compound & space group & functional & 589 nm index of refraction with vibration direction approximately normal to (100) & refractive index n_b at 589 nm & n at 589 nm along the indicatrix axis 5° from the crystallographic c axis \\
\hline
monoclinic Sr2InMoO6 & P2_1/c & r2SCAN+U shifted to the HSE06 gap & 2.34 & 2.35 & 2.37 \\